Calculated properties

When an O atom (bonded to 2 In, 1 Ga and 1 Zn; 3.63 Å from the defect) at interstitial H (charge +1; as a hydroxyl; nearest metals Zn at 2.5 Å, Ga at 2.5 Å, In at 2.6 Å, In at 3.4 Å and In at 3.4 Å) in amorphous-phase InGaZnO4 is calculated with HSE06 on r²SCAN geometries (remark: such values missed their lab check; a learned potential made the glass), the C_Q (e²qQ/h) of ¹⁷O is 3.00 MHz.